{"formula": "single-layer α-In2Se3-structured In2S2Se with atomic planes S/In/S/In/Se from the bottom up", "case": "vs. polar structure (tetrahedral metal below), oppositely polarized structure, lattice relaxed separately", "xc": "r2SCAN", "remark": "not checked against measurements", "energy measured from that of the polar configuration [meV per 5-atom cell]": -0.99}
{"formula": "α-In2Se3-type Ga2Se3 monolayer", "case": "at -4% biaxial strain, in a form with both metals fourfold, on the polar form's lattice", "xc": "r²SCAN+rVV10", "remark": "not checked against measurements", "energy measured from that of the polar configuration [meV per 5-atom cell]": 99.34}
{"formula": "an α-In2Se3-type monolayer of Ga2S3", "case": "at +2% biaxial strain, in a form with both metals fourfold, on the polar form's lattice", "xc": "r²SCAN+rVV10", "remark": "not checked against measurements", "energy measured from that of the polar configuration [meV per 5-atom cell]": 52.59}
{"formula": "α-In2Se3-type monolayer of AlInS2Se with S-Al-Se-In-S stacking from the bottom", "case": "the polar form is the one with its fourfold metal below, in a form with sixfold metals and the middle anion off-centre, on its own relaxed lattice", "xc": "LDA", "remark": "not checked against measurements", "energy measured from that of the polar configuration [meV per 5-atom cell]": -119.25}